1. ceria (CeO2) (Fm-3m), cleavage along the (311) plane, fluorite structure: DFT (r2SCAN) (remark: this method missed its lab check; the clean faces are a reconstruction, which may need heat to form; leaves out plastic flow and lattice trapping) Griffith fracture toughness K_Ic (min. over crack front orientations) 0.78 MPa m^0.5, maximum Griffith mode-I fracture toughness over crack-front directions 0.80 MPa m^0.5
2. vanadium nitride (VN) (Fm-3m), cleavage along the (110) plane: DFT (r2SCAN) (remark: this method missed its lab check; a lower magnetic state may have been missed; in r2SCAN the structure is unstable, or nearly so, even before it's strained; may depend on the slab's thickness; r2SCAN probably overstates the clean faces' magnetism; leaves out plastic flow and lattice trapping) Griffith fracture toughness K_Ic (min. over crack front orientations) 1.16 MPa m^0.5, maximum Griffith mode-I fracture toughness over crack-front directions 1.21 MPa m^0.5